Calculated properties

| Formula | Space group | System | Theory | Remark | Result | expt. |
|---|---|---|---|---|---|---|
| GaN | P4_2/mnm, no. 136 | - | r²SCAN | - | κl,avg (300 K) 151.0 W/(m K); 300 K lattice thermal conductivity (LTC) transverse to the c axis 135.3 W/(m K); lattice thermal conductivity κL along c at 300 K 182.3 W/(m K); Tr(κL)/3 at 300 K with zero isotopic mass variance 163.4 W/(m K) | GaN (P63mc): thermal conductivity 2 W/(cm K) (single crystal, 1e+18 carriers per cm³, in the basal plane, 298 K, n-type, laser flash), thermal conductivity 2 W/(cm K) (single crystal, 1e+18 carriers per cm³, along c, 298 K, n-type, laser flash); GaN (wurtzite, P63mc): thermal conductivity 2 W/(cm K) |
| SiC | P4_2/mnm, no. 136 | -3% uniaxial strain along [100] | PET-MAD-S 1.6 (machine-learned potential) | - | κl,avg (300 K) 391.2 W/(m K); 300 K lattice thermal conductivity (LTC) transverse to the c axis 334.9 W/(m K); lattice thermal conductivity κL along c at 300 K 504.0 W/(m K); Tr(κL)/3 at 300 K with zero isotopic mass variance 426.9 W/(m K) | unstrained SiC (6H, P63mc): thermal conductivity 273 W/(m K) (single crystal, along c, 300 K, semi-insulating); unstrained SiC (hexagonal (listed as wurtzite), P63mc): thermal conductivity 4.9 W/(cm K); unstrained SiC (hexagonal α, P63mc): thermal conductivity 490 W/(m K) (single crystal, in the basal plane, 298 K) |
| Zn2VN3 | Cmc2_1, no. 36 | - | PET-MAD-S 1.6+D3(BJ) (machine-learned potential) | - | κl,avg (300 K) 32.38 W/(m K); Tr(κL)/3 at 300 K with zero isotopic mass variance 34.06 W/(m K) | - |
| wurtzite BeO | P63mc | +2% biaxial strain in the (10-10) plane | PET-OMAD-S+D3(BJ) (machine-learned potential) | - | κl,avg (300 K) 310.6 W/(m K); 300 K lattice thermal conductivity (LTC) transverse to the c axis 317.1 W/(m K); lattice thermal conductivity κL along c at 300 K 297.7 W/(m K); Tr(κL)/3 at 300 K with zero isotopic mass variance 317.0 W/(m K) | unstrained BeO (P63mc): thermal conductivity 250 W/(m K) (substrate); unstrained BeO (bromellite, P63mc): thermal conductivity 370 W/(m K) (in the basal plane) |
| Ga6P5As | P-4m2, no. 115 | - | PET-OMAD-S (machine-learned potential) | - | κl,avg (300 K) 36.16 W/(m K); 300 K lattice thermal conductivity (LTC) transverse to the c axis 39.62 W/(m K); lattice thermal conductivity κL along c at 300 K 29.25 W/(m K); Tr(κL)/3 at 300 K with zero isotopic mass variance 37.47 W/(m K) | - |
| Cu2InBS4 | I-4, no. 82 | - | PBEsol | - | κl,avg (300 K) 4.857 W/(m K); 300 K lattice thermal conductivity (LTC) transverse to the c axis 4.866 W/(m K); lattice thermal conductivity κL along c at 300 K 4.838 W/(m K); Tr(κL)/3 at 300 K with zero isotopic mass variance 4.900 W/(m K) | - |
| InSb-I | - | +2.4% uniaxial strain along [001] | PET-OMat-S (machine-learned potential) | - | κl,avg (300 K) 11.03 W/(m K); 300 K lattice thermal conductivity (LTC) transverse to the c axis 10.71 W/(m K); lattice thermal conductivity κL along c at 300 K 11.67 W/(m K); Tr(κL)/3 at 300 K with zero isotopic mass variance 11.08 W/(m K) | InSb (F-43m): thermal conductivity 0.16 W/(cm K) (300 K, lattice part, n-type); unstrained InSb (F-43m): thermal conductivity 0.17 W/(cm K) (273 K) |
| dolomite-type BaB2SnO6 | - | - | r²SCAN | doubtful | κl,avg (300 K) 4.063 W/(m K); 300 K lattice thermal conductivity (LTC) transverse to the c axis 4.931 W/(m K); lattice thermal conductivity κL along c at 300 K 2.328 W/(m K); Tr(κL)/3 at 300 K with zero isotopic mass variance 4.104 W/(m K) | thermal conductivity 5.4 W/(m K) (low-temperature cofired ceramic), thermal conductivity 5.3 W/(m K) (dolomite type, ceramic) |